| Crystal | System | Method | Remark | Energy of vacancy formation (uncorrected, O2 reservoir at 0 K) [eV] |
|---|---|---|---|---|
| ferroelectric Pca2_1 ZrO2(111) film sandwiched between Ru(0001) electrodes under short-circuit conditions | 6 cation planes thick, hcp Ru strained to fit the film, abrupt single-domain model, polarization counted from cubic fluorite, polarized from bottom to top, with one O vacancy just under cation plane 3 from the bottom (by its place in the cubic fluorite), on a site that is threefold in the bulk, one per 46 Å², neutral cell | r²SCAN+rVV10 | not checked against measurements; includes a change in the film far from the defect | 6.29 |